r2SCAN+rVV10 predicts that the reaction PH2C(CH3)3(g) → PHC(CH3)3* + H* (dissociative adsorption; PHC(CH3)3 goes to the Ga atom and H to the Sb atom) at two bonded surface atoms (bare Ga and bare Sb) on unpassivated clean GaSb(110) surface (slab model with a 1.58 nm² lateral cell) has a Bader charge on the reacting Sb atom in the transition state of -0.22 e, a Bader charge on the reacting Ga atom in the transition state of 0.45 e, a Bader charge on the reacting P atom in the transition state of 0.67 e and a Bader charge on the reacting H atom in the transition state of -0.11 e.